Calculated properties

1. Zr2CS MAX phase: GGA-PBEsol ρ_calc 6.26 g/cm^3, energy relative to the most stable decomposition products -60 meV per atom, D(EF) 0.17 per eV per atom [experiment: density 6.2 g/cm³ (theoretical density from lattice parameters)]
2. orthorhombic PdCuAl3 (Cmcm), spin-orbit: if heavy: r²SCAN line resistivity at 8 nm linewidth and 300 K (square cross-section, r2SCAN with any spin-orbit coupling correction) 22.2 μΩ-cm
3. Mg17Cd22Sb5N6 (P4/mmm), wavelength: 800, thickness: 10: r2SCAN, from the optical spectrum plasma frequency of the conduction electrons 4.52 eV
4. gurimite (Ba3V2O8): r2SCAN+U B0 79 GPa